First-principles data

When a defect pair of a substitutional Se dopant and a substitutional Sn dopant in diamond cubic Si in Fd-3m (total magnetic moment 1 μB for q = +1 and 0 μB for q = 0) is calculated with DFT-HSE06, the mass-weighted displacement ΔQ between the charge states (+1/0) is 0.41 amu^½ Å and the largest displacement of an atom between the charge states (+1/0) is 0.03 Å.

When a substitutional F impurity at the O site in cubic Y2O3 (spin magnetic moments of 1 and 0 μB in charge states 0 and -1, respectively, metastable in charge state 0) is calculated with DFT-HSE06 (remark: it has rearranged away from the named sites), the mass-weighted displacement ΔQ between the charge states (0/-1) is 1.98 amu^½ Å and the largest displacement of an atom between the charge states (0/-1) is 0.17 Å.

We ran DD-r2SCAN on a defect pair of a substitutional N impurity at the O site and a substitutional N impurity at the O site in monoclinic HfO2 in P2_1/c (3-fold Hf-coordinated O site (mean distance 2.08 Å) and 3-fold Hf-coordinated O site (mean distance 2.08 Å), total magnetic moment 2 μB for q = +2 and 1 μB for q = +1) (remark: the spin is unsure) and found that its mass-weighted displacement ΔQ between the charge states (+2/+1) is 2.65 amu^½ Å and its largest displacement of an atom between the charge states (+2/+1) is 0.13 Å.

When a substitutional Se impurity at the O site in monoclinic ZrO2 (O sublattice position coordinated by 3 Zr atoms, mean separation 2.09 Å, total spin magnetization 1 μB (charge state +1), 0 μB (charge state 0)) is calculated with DFT-r2SCAN (remark: it has rearranged away from the named sites; one charge is never the lowest (negative U)), the mass-weighted displacement ΔQ between the charge states (+1/0) is 2.79 amu^½ Å and the largest displacement of an atom between the charge states (+1/0) is 0.24 Å.

When a substitutional Cu impurity at the Hf site in zircon-type HfSiO4 (total magnetic moment 4 μB for q = +1 and 3 μB for q = 0) is calculated with DFT-HSE06 (remark: the same atoms are lower as another defect; the spin is unsure), the mass-weighted displacement ΔQ between the charge states (+1/0) is 3.32 amu^½ Å and the largest displacement of an atom between the charge states (+1/0) is 0.28 Å.

We ran DFT-r2SCAN on a substitutional Na impurity at the Ga site in zinc-blende GaAs (total magnetic moment 0 μB for q = 0 and 1 μB for q = -1) (remark: the spin is unsure; may be a broken-symmetry spin state; depends on the cell's size) and found that its mass-weighted displacement ΔQ between the charge states (0/-1) is 3.61 amu^½ Å and its largest displacement of an atom between the charge states (0/-1) is 0.29 Å.

When a substitutional Na impurity at the Al site in w-AlN (total magnetic moment 2 μB for q = +2 and 3 μB for q = +1) is calculated with DD-r2SCAN (remark: the spin is unsure; may be a broken-symmetry spin state), the mass-weighted displacement ΔQ between the charge states (+2/+1) is 1.12 amu^½ Å and the largest displacement of an atom between the charge states (+2/+1) is 0.12 Å.

When a Si-vacancy complex in cubic diamond (C) (total magnetic moment 1 μB for q = -1 and 0 μB for q = -2) is calculated with HISS, the mass-weighted displacement ΔQ between the charge states (-1/-2) is 0.68 amu^½ Å and the largest displacement of an atom between the charge states (-1/-2) is 0.10 Å.

When a substitutional Ti impurity at the Ga site in zinc-blende GaP (total magnetic moment 0 μB for q = +1 and 1 μB for q = 0) is calculated with DD-r2SCAN, the mass-weighted displacement ΔQ between the charge states (+1/0) is 1.14 amu^½ Å and the largest displacement of an atom between the charge states (+1/0) is 0.05 Å.

We ran DD-r2SCAN on interstitial N in HfZrO4 in Pc (net spin 0 μB at charge +1 and 1 μB at charge 0) and found that its mass-weighted displacement ΔQ between the charge states (+1/0) is 4.86 amu^½ Å and its largest displacement of an atom between the charge states (+1/0) is 0.64 Å.

When a substitutional vanadium impurity at the Al site in α-Al2O3 (total magnetic moment 1 μB for q = +1 and 2 μB for q = 0) is calculated with HISS, the mass-weighted displacement ΔQ between the charge states (+1/0) is 1.12 amu^½ Å and the largest displacement of an atom between the charge states (+1/0) is 0.14 Å.

When Ca on Ga's site next to a vacancy of Ga in β-Ga2O3 in C2/m (on the Ga site with 4 O neighbours at a mean 1.84 Å and the Ga site with 6 O neighbours at a mean 2.00 Å, net spin 1 μB at charge +1 and 2 μB at charge 0) is calculated with DFT-HSE06 (remark: the same atoms are lower as another defect; the spin is unsure; may be a broken-symmetry spin state), the mass-weighted displacement ΔQ between the charge states (+1/0) is 2.73 amu^½ Å and the largest displacement of an atom between the charge states (+1/0) is 0.28 Å.